First-principles data

Pb$_\text{Ta}$ in ScTaMo$_4$ (F$\bar{4}$3m, #216) (site fraction 1/4) was studied in PBE, where its substitution energy equals 1.74 eV.

Within PBEsol, a (0 1 0)-oriented surface of Zr$_2$NiZnAl$_2$ (C2/m, #12) (7.6 Å thin film) is found to have a WF of 4.07 eV.

Mg2ZnSi3N6 (P31m) was studied in PBE (remark: doubtful), where its static ε$_r$ equals 9.9.

ordered Hf$_{0.25}$Zr$_{0.25}$Ti$_{0.5}$N (I4/mmm, #139) was studied in PBEsol, where its unit-cell edge length a equals 4.395 Å, its c-axis length equals 8.762 Å, its density equals 8.270 g/cm3, its mean nearest-neighbour distance equals 2.183 Å and its minimum interatomic distance equals 2.167 Å.